compound & theory & bulk modulus [GPa] & experimental value \\
\hline
cubic perovskite BaTiO$_3$ & PET-OMAD-S+D3(BJ) (machine-learned potential) & 178 & bulk modulus = 200 GPa (cubic perovskite) \\